compound, symmetry, functional, calculated band gap [eV]
Ge1 Ni4 Si2 Sn1 Ti4, "Pm, No. 6", PBE, 0.00